Formula & Symmetry & Case & Method & Remark & Result \\
\hline
rhombohedral HfTi$_{2}$Cr$_{2}$N$_{5}$ & R3m, no. 160 & Zr$_{Ti}$ (site 1 of 2), site fraction 1/8 & r²SCAN & doubtful: it includes the strain energy of another functional's geometry & substitution energy 0.4 eV \\
tetragonal Ga$_{2}$SnTe & I$\bar{4}$2d, no. 122 & - & PBEsol & - & compression modulus 43 GPa \\